Task: estimate the AM05 result for magnesium hafnate (R-3, rhombohedral).
Answer: volume 11.4 Å³/atom